Computed values

## GaP, gallium vacancy paired with the hydrogen interstitial, q = -1, S = 1/2, approximate Cs symmetry
HSE06 hybrid DFT results
combined contribution of all gallium atoms to the net spin magnetisation: 0.07 electrons
combined contribution of all hydrogen atoms to the net spin magnetisation: 0.02 electrons
combined contribution of all phosphorus atoms to the net spin magnetisation: 0.91 electrons

## AuAl$_{2}$ (Fm-3m, cubic), vacancy-mediated migration of platinum, begun from Pt on an Al site and an Al vacancy, lowest pair configuration with Pt relocated to an Au site
optB86b-vdW on r²SCAN geometries results
remark: the same calculation in r2SCAN missed its lab check
E$_{a}$ for diffusion at constant c$_{v}$: 0.67 eV

## reaction Ir(hfac)(CO)2* → Ir(hfac)(CO)* + CO* on Ir(211) precovered with 5.5 CH3 per nm², 1.82 nm² cell, hfac: hexafluoroacetylacetonate
optB88-vdW//rev-vdW-DF2 results
remark: the same calculation in rev-vdW-DF2 missed its lab check on clean surfaces' barriers; the saddle has no imaginary mode on a rigid slab
activation energy from the adsorbed reactant: 0.00 eV
transition-state level on the energy profile, with the gas-phase reactant as zero: -2.71 eV
transition-state destabilization relative to the clean surface, both energies referenced to the gas (positive = less stable): 1.40 eV

## abstraction TS for PtCl2(CO)2(g) + GeH3(g) → PtCl(CO)2(g) + GeH3Cl(g), doublet reaction channel
ωB97X-D3(BJ) results
sum of atomic spin populations over the first reactant: 0.89

## heavily tellurium-doped InN (P63mc, 6.25% of the nitrogen replaced, 2.0×10²¹ dopant atoms/cm³), neutral dopants in a periodic supercell, undoped r2SCAN lattice parameters, without SOC
LAK on r²SCAN geometries results
remark: not checked against measurements
number of free electrons per dopant atom: 1

## HfS2 (P-3m1) with Ta on 11.1% of the Hf sites (1.7×10²¹ cm⁻³), bulk layered crystal, periodic array of neutral dopants, at the undoped r2SCAN+rVV10 lattice, no spin-orbit coupling
HSE06 on r²SCAN+rVV10 geometries results
remark: not checked against measurements; its carriers are neither clearly free nor bound
mean energy of the lowest Ta d resonance in the minority spin channel of the conduction band relative to the VBM: 2.57 eV
bottom of the lowest Ta d level in the minority-spin channel of the conduction band, relative to the valence band maximum: 2.53 eV
top of the lowest spin-minority Ta d-derived band in the CB, measured from the VBM: 2.62 eV
filling of the lowest minority-spin Ta d level in the conduction band: 0.0 %
percentage of the lowest minority-spin Ta d level in the conduction band residing on Ta: 44 %

## amorphous indium gallium zinc oxide with an atomic ratio of In:Ga:Zn = 5:1:6, O atom (bonded to 2 In and 2 Zn at 2.00 to 2.35 Å), sample 5, generated by quenching, no defect introduced
r²SCAN with semicore states results
remark: such values missed their lab check; a learned potential made the glass
oxygen-17 quadrupolar coupling C_Q: 3.73 MHz

## hexagonal GeO$_{2}$, hydrogen interstitial paired with the hydrogen interstitial, charge +1, spin 1/2, about C1 symmetry, nucleus: O with 1 H at 0.98 Å and 2 Ge at 1.85 to 1.99 Å, 1.99 Å from the atom with the most spin
DD-PBE0 on HSE06 geometries results
remark: this charge is never the stable one
a$_{iso}$(¹⁷O): -43.7 MHz
axial component of the ¹⁷O hyperfine tensor, (A∥ − A$_{iso}$)/2: -4.21 MHz
eQV_zz/h at the ¹⁷O nucleus: 8.58 MHz
∫(ρ↑ − ρ↓) dV over the atom's Voronoi cell: 0.026 electrons

## MgO, sodium dopant on a magnesium site paired with a magnesium vacancy, +1 charge state, total spin 2, close to C2v
HSE06 hybrid DFT results
combined contribution of all magnesium atoms to the net spin magnetisation: -0.06 electrons
combined contribution of all sodium atoms to the net spin magnetisation: 0.00 electrons
combined contribution of all oxygen atoms to the net spin magnetisation: 4.06 electrons

## gas-phase dissociative ionization e⁻ + LaH(NMe2)2 → La(NMe2)2⁺ + H + 2 e⁻
B2GP-PLYP-D3(BJ)//ωB97X-D3(BJ) results
remark: not checked against measurements
0 K thermochemical threshold energy: 7.39 eV

## amorphous In-Zn oxide (In:Zn = 1:2), O atom (neighbours Zn at 1.92 Å (which has 3 O), Zn at 1.96 Å (4 O), Zn at 2.03 Å (4 O), Zn at 2.06 Å (5 O); 2.75 Å from the defect) at an O vacancy (charge +2; the missing O was bonded to 1 In and 3 Zn; nearest metals In at 2.3 Å, Zn at 2.4 Å, Zn at 2.5 Å, Zn at 2.7 Å and Zn at 3.3 Å), 1 eV broadening, energy scale calibrated to ZnO's measured peak
LAK with a full core hole on r²SCAN geometries results
remark: such values missed their lab check; a learned potential made the glass
rising-edge energy at 0.25 Mb in the O K-edge absorption spectrum: 531.87 eV
O K-edge XAS centroid (528–548 eV): 538.47 eV
O K-edge XANES peak energy (peak 1 of 2): 533.9 eV
energy of the 2nd of 2 maxima in the oxygen K-edge X-ray absorption spectrum: 540.4 eV

## Ti$_{2}$N (P4$_{2}$/mnm, tetragonal), Cl$_{\mathrm{i}}$ diffusion, Cl on the N site with that atom kicked out in the ground state, along the fastest diffusion direction, [001]
PBEsol + harmonic transition-state theory on rescaled r²SCAN geometries and vibrations results
remark: not checked against measurements; the lowest interstitial has a host atom off its site, which may take a high barrier to reach; in the undisturbed crystal it would dissolve less, bind to vacancies more strongly and perhaps move faster; one saddle of the network is mostly a move of host atoms, with an assumed prefactor; reaching this path from the most stable site may cost more
log10 diffusivity (m²/s, T = 100 °C): -12.0
log10 diffusivity (m²/s, T = 400 °C): -9.9
log10 diffusivity (m²/s, T = 800 °C): -8.9
diffusion activation energy Q (from the slope of the Arrhenius plot at 400 °C): 0.35 eV
base-10 logarithm of the Arrhenius prefactor for diffusion in m²/s at 400 °C: -7.3

## [WO(C$_{2}$O$_{4}$)$_{3}$]²⁻ anion in water, pentagonal bipyramidal, singlet, ligand bound by 6 carboxyl O; ligand, in any protonation state: oxalate
B3LYP-D4/C-PCM with no outer waters results
highest ν$_{harm}$: 1804 1/cm

## GaF$_{3}$(01-12) (6-fold coordinated site), reaction Ga* + 3 F* + Si(CH3)3(OCH3)(g) → Ga vacancy + GaF2(OCH3)(g) + SiF(CH3)3(g) at a top Ga atom (originally bonded to 6 F), 2.01 nm^2 surface supercell
rev-vdW-DF2//r²SCAN+rVV10 results
remark: r2SCAN+rVV10 missed its lab check on which materials etch
total reaction energy per atom removed: 3.30 eV

## Aurivillius-phase SrBi$_{2}$Ta$_{2}$O$_{9}$ (Cmc2$_{1}$, orthorhombic), sodium dopant on a bismuth site
r2SCAN meta-GGA results
remark: this charge state isn't settled
shortest Na–O bond length, q = +3: 2.26 Å
sodium displacement from the lattice site in the +3 charge state: 1.07 Å
shortest Na–O bond length, q = +1: 2.33 Å
sodium displacement from the lattice site in the +1 charge state: 0.68 Å
shortest Na–O bond length, q = -2: 2.32 Å
sodium displacement from the lattice site in the -2 charge state: 0.05 Å

## α-Al$_{2}$O$_{3}$ (R-3c, rhombohedral), iron dopant on an aluminum site, defect conc. 1E20/cm3, q = +1, 2 unpaired e⁻, directional avg., excl. free-carrier scattering
r²SCAN + T-matrix and Boltzmann transport results
remark: this method missed its lab check on dopants that give free carriers; the defect's scattering is probably a little low; leaves out scattering by the defect's spin or reorientation; the change in the bonds probably reaches beyond the atoms calculated
phonon thermal conductivity at 300 K with mean free paths limited to 20 nm by boundary scattering: 12.1 W/mK
phonon thermal conductivity at 300 K with mean free paths limited to 100 nm by boundary scattering: 20.1 W/mK
phonon thermal conductivity at 300 K with mean free paths limited to 1000 nm by boundary scattering: 29.8 W/mK